First-principles data

According to HSE06 on r2SCAN geometries, an O atom (bonded to 2 In and 1 Ga; 2.79 Å from the defect) at interstitial H (charge +1; as a hydroxyl; nearest metals In at 2.3 Å, Ga at 2.4 Å, In at 2.5 Å, Ga at 2.6 Å and Ga at 2.9 Å) in InGaZnO4 in the amorphous phase (remark: such values missed their lab check; a learned potential made the glass) has a C_Q(¹⁷O) of 6.26 MHz.